Computed values

orthorhombic BiSbSe3 (space group Pnma); r²SCAN+rVV10; volume: 28.4 Å³ per atom
I2K2ORb2 (space group I4/mmm); TDDFT on the F centre (PBE0, in an embedded cluster); mean energy of the F centre's absorption band by TDDFT: 1.99 eV; photon energy of the lowest part of the F centre's band by TDDFT: 1.949 eV; splitting of the F centre's band by TDDFT: 0.13 eV